Computed values

According to HSE06 on r2SCAN geometries, a Zn atom (bonded to 4 O; 3.67 Å from the defect) at an O vacancy (charge 0; the missing O was bonded to 1 In and 2 Ga; nearest metals Ga at 1.6 Å, In at 1.7 Å, Ga at 2.5 Å, Zn at 3.0 Å and Ga at 3.5 Å) in low-density non-crystalline InGaZnO4 (mass density 5.53 g/cm³) (remark: such values missed their lab check; a learned potential made the glass) has a ⁶⁷Zn quadrupolar coupling constant C_Q of -15.5 MHz.